| Formula | Functional | Remark | Computed Tauc optical gap [eV] | n(633 nm) |
|---|---|---|---|---|
| SnGaInZnOx glass (Sn:Ga:In:Zn = 52:27:11:10) | r2SCAN with HSE06's shift | a learned potential made the glass | 2.38 | 2.035 |
| TaHfLaOx glass (Ta:Hf:La = 64:26:10) | r2SCAN with HSE06's shift | a learned potential made the glass | 4.86 | 2.095 |